Calculated properties

According to PBEsol + spin-orbit coupling, Zr6AuIn [Pm-3] has a superconducting gap Δ of 0.047 meV, a London magnetic penetration depth of 71 nm, a ξ of 1000 nm, a renormalized Sommerfeld coefficient γ0(1 + λep) of 22 mJ/(K² mol of formula units), a total density of states at EF (spin up + spin down) of 0.85 per eV per atom and an ωp of 3.3 eV.

According to PBEsol + spin-orbit coupling, HfPdGa [P-62c] has a superconducting gap Δ of 0.099 meV, a London magnetic penetration depth of 140 nm, a ξ of 330 nm, a renormalized Sommerfeld coefficient γ0(1 + λep) of 4.0 mJ/(K² mol of formula units), a total density of states at EF (spin up + spin down) of 0.38 per eV per atom and an ωp of 1.8 eV.